DFT results

- Si0.5Ge0.5(100)-(2×1), with one Cl on each dimer atom, etch step (*GeCl)(*Si)2SiCl + H(g) → Si-H-Si, with the radical bridging the two atoms whose bond has parted (H• breaking the Si-Si back bond), Si site with starting neighbours Cl 2.05 Å, Si 2.35 Å, Si 2.36 Å, Ge 2.47 Å, cell area 1.22 nm²: r2SCAN+rVV10 (remark: not checked against measurements; one random arrangement of the alloy; the product isn't quite the equation's) reaction energy relative to the separated reactants, at the most favorable site found -0.97 eV
- reaction Cu(hfac)(cod)* → Cu(hfac)* + cod* on Al/Cu-terminated θ-CuAl2(101), cod: 1,5-cyclooctadiene, hfac: hexafluoroacetylacetonate: optB88-vdW//rev-vdW-DF2 (remark: the same calculation in rev-vdW-DF2 missed its lab check; it probably has a faster way to split) forward barrier Ea,fwd, referenced to the adsorbed reactant 0.38 eV, ETS relative to the gas-phase reactant -2.30 eV
- HfO2 (polar orthorhombic Pca2₁) doped with Y on 6.25% of the cation sublattice and charge-balanced by vacancies on 1.56% of O sites, epitaxially strained to the (001) plane of the polar phase at -2% biaxial strain, in its own lowest-energy orientation, single Hf30Y2O63 SQS: HSE06 on r2SCAN+rVV10 geometries (remark: not checked against measurements) relative energy with respect to the ferroelectric Pca2_1 film -33.8 meV per formula unit
- a-InGaZnO (In:Ga:Zn = 2:1:1), Zn atom (bonded to 4 O; to 5 O without the defect; 2.30 Å from the defect) at an O vacancy with one H 2.9 Å away (charge -1; as H on metal; the missing O was bonded to 2 In, 1 Ga and 1 Zn; the metals nearest to the vacant site are Ga at 1.6 Å, In at 1.9 Å, Zn at 2.3 Å, In at 2.3 Å and Zn at 3.0 Å): HSE06 on r2SCAN geometries (remark: such values missed their lab check; a learned potential made the glass; it may ionize in a larger cell; metals trap two of the electrons, and in HSE06 such forms are almost never as stable as charge +1) C_Q(⁶⁷Zn) -14.7 MHz